DFT results

optB88-vdW//r²SCAN+rVV10 gives the reaction N-H* + Mo(C6H6)2 → N-Mo(C6H6)(C6H6·H)* on a-Si<sub>3</sub>N<sub>4</sub> with 4.3 NH<sub>2</sub>/nm² and 4.3 NH/nm² (cell footprint 1.16 nm²) (remark: r2SCAN+rVV10 missed its lab check on barriers; a lower path may exist; an approximate top, which may be no true saddle; its edge-sharing tetrahedra may be unusually reactive; one patch of a glass that a learned potential made; the slab has a lower form) an activation barrier (from the adsorbed state) of 1.77 eV.